Simulation summary

Compound	Symmetry	Functional	Atomic volume [Å³ per atom]
Ir8 Rh8 Sc6 Si7	Fm3̄m	r²SCAN	14.8
Mo1 N5 Ta2	P1̄	r²SCAN	12.6
Li2CoP4O12	Pnma	HSE06	11.7
Al1 La1 Lu1 Mg1	F4̄3m	r²SCAN	26.0
Al1 N2 O1 P1	C2/c	r²SCAN	8.9
Al3 C1 O2	P3	r²SCAN+rVV10	10.3
Fe3 Ga1 In3 Mn1 O12	Cmcm	r²SCAN+U	11.5
Cs2 Ge4 Mg1	Pccn	r²SCAN	39.3